Formula & Space group & System & Functional & Surface energy per unit area [J/m2] \\
\hline
MoNi$_{4}$(110) surface & I4/m, #87 & Ni termination above Ni and Mo & r2SCAN & 2.83 \\
La$_{4}$Cu$_{3}$MoO$_{12}$(011) surface & P2$_{1}$/m, #11 & O termination above 2 O and La$_{2}$MoO & r2SCAN & 0.94 \\
BaGa$_{2}$O$_{4}$(110) surface & Cmc2$_{1}$, #36 & GaO$_{2}$ termination above Ba & r2SCAN & 1.08 \\
SrCaGa$_{2}$N$_{2}$(100) surface & P4mm, #99 & half a layer of CaGaN termination above SrGaN & r2SCAN & 0.87 \\
Ni$_{3}$O$_{4}$(100) surface & Fd$\bar{3}$m, #227 & half a layer of Ni termination above Ni$_{2}$O$_{4}$ & r2SCAN & 1.27 \\
Ni3PdSi4 & Pmm2 & (010) surface, ending in half a plane of PdSi over NiSi & r2SCAN & 1.20 \\
Mg$_{3}$CdS$_{4}$(210) surface & P$\bar{4}$3m, #215 & half a layer of Mg termination above 2 S & r2SCAN & 0.86 \\
InGeTe$_{3}$(10$\bar{1}$4) surface & R$\bar{3}$, #148 & Te termination above InTe and Ge & r2SCAN+rVV10 & 0.31 \\